Simulation summary

YAgSe2 in C2/m, +1.5% biaxial strain in the (100) plane by LDA => computed smallest direct gap 1.605 eV
cubic K2SnCl6 in Fm-3m by LDA => electron effective mass m* 0.42 m_e
ordered Sr0.75Ca0.25S in No. 123 by PBEsol => Debye temperature from elastic constants 357.9 K
Mg2PdSr in No. 63 by LAK (remark: doubtful: the k-mesh, or the interpolation on it, may be too coarse) => DOS within ~0.2 eV of E_F 0.594 states/eV per atom
MnAg2 in C2/m by AM05 => net magnetization 0.00 μ_B/atom
Ag3Cd in No. 194, biaxially strained by +1.5% in the (0001) plane, cell otherwise fixed by r2SCAN => DOS within ~0.2 eV of E_F 0.254 states/eV per atom, strain energy E_s 4.460 meV/atom, mean in-plane normal stress in the tension-positive convention 2.786 GPa
Ti4CoAl3 in Cm, -0.5% biaxial strain in the (001) plane by HSE06 => DOS within ~0.2 eV of E_F 0.516 states/eV per atom, strain energy E_s 0.409 meV/atom, mean in-plane normal stress in the tension-positive convention -0.870 GPa
ordered MoS1.5Te0.25Se0.25 in No. 1 by B3PW91 => computed VBM–CBM gap 1.75 eV
CaH6LuNa in No. 174 by r2SCAN+rVV10 (remark: doubtful: it includes the strain energy of another functional's geometry) => formation energy -0.63 eV atom⁻¹
Fe4Ge in No. 87, parallel spin configuration by HSE06 => net magnetization 2.19 μ_B/atom
ordered Sr0.5Ca0.5PdSn2Si in No. 5 by r2SCAN-L => DOS within ~0.2 eV of E_F 0.358 states/eV per atom
L12 Ir3Zr by LDA => DOS within ~0.2 eV of E_F 0.693 states/eV per atom, avg. Fermi velocity v_F 5.225 10⁵ m/s
Sc4RuCo3 in P4/mmm by SevenNet-l3i5 (machine-learned potential) => lowest optical phonon frequency at Γ (imaginary shown as negative) 54.08 cm⁻¹
TaPd8 in I4/mmm by vdW-DF-C09 => DOS within ~0.2 eV of E_F 0.753 states/eV per atom
CoCuPt4Ru2 in No. 123 by rVV10 => formation energy 0.07 eV atom⁻¹
C4HAs5 in No. 14 by HISS => computed smallest direct gap 1.520 eV, directionally averaged hole effective mass (harmonic mean) 1.013 m_e